Task: estimate the MACE-MPA-0 (machine-learned potential) result for triclinic Lu3InS2O4 [P1, No. 1] (remark: doubtful: the cell and its end members may not have kept one structure).
Answer: mixing energy relative to Lu3InO6 and Lu3InS6 in the R-3 structure 120.8 meV per atom